First-principles data

formula, symmetry, functional, unscreened intraband plasma energy [eV], smallest eigenvalue of the unscreened plasma frequency tensor [eV], lowest-energy plasmon [eV], negative of the ratio of the real to the imaginary part of the permittivity at 633 nm, percentage of solar radiation absorbed by an opaque slab [%], fraction of daylight transmitted by a 10-nm-thick film [%]
Ca3Au8Sb, R3m, DFT-r2SCAN, 3.03, 2.30, 9.46, 0.44, 37, 29